At the HSE06+D3(BJ) level, AgCdI3 (C2/m) (remark: without LO-TO splitting) shows a top optical phonon of 156 cm-1.

At the DFT (r2SCAN) level, InAlTe₃ (P2₁/m) (lattice fixed to that of BiAlTe₃) (remark: without LO-TO splitting) shows a top optical phonon of 377 cm-1.